When GaPt4Ni in Cmmm is calculated with DFT (r2SCAN), the second-order elastic constant C44 is 95.1 GPa, the second-order elastic constant C55 is 127 GPa and the second-order elastic constant C66 is 71.7 GPa.
When dibismuth trimolybdenum dodecaoxide in C2/c is calculated with DFT (r2SCAN), the second-order elastic constant C44 is 26.7 GPa, the second-order elastic constant C55 is 17.1 GPa, the second-order elastic constant C66 is 33.3 GPa, the second-order elastic constant C15 is -7.9 GPa, the second-order elastic constant C25 is -3.9 GPa and the second-order elastic constant C35 is -13.2 GPa.
When Zn3Ru in I4/mmm is calculated with DFT (r2SCAN), the second-order elastic constant C11 is 209 GPa, the second-order elastic constant C12 is 132 GPa, the second-order elastic constant C13 is 115 GPa, the second-order elastic constant C33 is 226 GPa, the second-order elastic constant C44 is 90.6 GPa and the second-order elastic constant C66 is 115 GPa.
When CdCu2SiTe2Se2 in Fmm2 is calculated with r²SCAN+rVV10, the second-order elastic constant C44 is 32.7 GPa, the second-order elastic constant C55 is 32.8 GPa and the second-order elastic constant C66 is 15.3 GPa.
We ran DFT (r2SCAN) on cadmium metaphosphate in C2/c and found that its second-order elastic constant C44 is 52.1 GPa, its second-order elastic constant C55 is 24.5 GPa, its second-order elastic constant C66 is 21.7 GPa, its second-order elastic constant C15 is 11.3 GPa, its second-order elastic constant C25 is -3.8 GPa and its second-order elastic constant C35 is -6.2 GPa.
When sodium iron double tungstate in P2/c is calculated with r²SCAN+U, the second-order elastic constant C44 is 71.3 GPa, the second-order elastic constant C55 is 50.6 GPa, the second-order elastic constant C66 is 34.3 GPa, the second-order elastic constant C15 is -1.8 GPa, the second-order elastic constant C25 is -15.0 GPa and the second-order elastic constant C35 is 14.3 GPa.
We ran DFT (r2SCAN) on ZnGaON in Pmc21 and found that its second-order elastic constant C11 is 267 GPa, its second-order elastic constant C12 is 127 GPa, its second-order elastic constant C13 is 100 GPa, its second-order elastic constant C22 is 254 GPa, its second-order elastic constant C23 is 89.5 GPa and its second-order elastic constant C33 is 290 GPa.
When low-temperature magnesium nickel hydride is calculated with DFT (r2SCAN), the second-order elastic constant C11 is 98.2 GPa, the second-order elastic constant C12 is 29.0 GPa, the second-order elastic constant C13 is 26.6 GPa, the second-order elastic constant C22 is 126 GPa, the second-order elastic constant C23 is 35.3 GPa and the second-order elastic constant C33 is 119 GPa.
We ran DFT (r2SCAN) on alpha-strontium pyrovanadate in P-1 and found that its second-order elastic constant C45 is -1.3 GPa, its second-order elastic constant C46 is -3.2 GPa and its second-order elastic constant C56 is -3.1 GPa.
We ran DFT (r2SCAN) on Mn8Nb3Ti in Cm and found that its second-order elastic constant C44 is 87.0 GPa, its second-order elastic constant C55 is 86.6 GPa, its second-order elastic constant C66 is 96.5 GPa, its second-order elastic constant C15 is 3.9 GPa, its second-order elastic constant C25 is 2.6 GPa and its second-order elastic constant C35 is -0.7 GPa.
We ran DFT (r2SCAN) on RuPS in P21/c and found that its second-order elastic constant C44 is 112 GPa, its second-order elastic constant C55 is 109 GPa, its second-order elastic constant C66 is 124 GPa, its second-order elastic constant C15 is 20.3 GPa, its second-order elastic constant C25 is -15.0 GPa and its second-order elastic constant C35 is -27.8 GPa.
When GaZnPt2Ca in I-4m2 is calculated with DFT (r2SCAN), the second-order elastic constant C11 is 121 GPa, the second-order elastic constant C12 is 82.0 GPa, the second-order elastic constant C13 is 109 GPa, the second-order elastic constant C33 is 175 GPa, the second-order elastic constant C44 is 26.5 GPa and the second-order elastic constant C66 is 26.4 GPa.